Computed values

r2SCAN meta-GGA gives RuRe2O6 (space group Pbcn) (remark: the magnetic order is undecided) a magnetic moment of 0.06 μB/atom. r2SCAN meta-GGA gives L12 ZrIr3 (space group Pm-3m) a shear modulus of 166 GPa and a Young's modulus of 417 GPa. r2SCAN meta-GGA gives YFeOs (space group No. 63) a self-consistent anisotropy field in r2SCAN of 16.8 T, a self-consistent magnetic hardness κ in r2SCAN of 3.89, a self-consistent bound on the energy product in r2SCAN of 62 kJ/m³ and a magnetisation μ0M in r2SCAN of 0.56 T. r2SCAN+rVV10 predicts that Mn2InTiTe5 (space group No. 63) has a largest atomic moment of 4.33 μB, a magnetisation of 0.49 T, a size of the spin polarisation at Fermi level of 75 % and a lead of parallel spins over the best other order of 10 meV per magnetic atom. r2SCAN meta-GGA predicts that ZrGaSi2 (space group Cmcm) has a density of 5.15 g/cm³, an energy above competing phases of 34 meV/atom, a cohesive energy of 4.93 eV/atom and a states at Fermi level of 0.20 per eV per atom. r2SCAN+rVV10 gives LaMnB (space group No. 129) (remark: the magnetic order is undecided) a magnetic moment of 0.81 μB/atom. r2SCAN+U gives ZrTiVO6 (space group No. 29) a formation energy of -3.20 eV/atom. HSE06 hybrid DFT gives Y2VMoO6 (space group No. 14) a calculated least direct gap of 2.14 eV and a density of 6.01 g/cm³.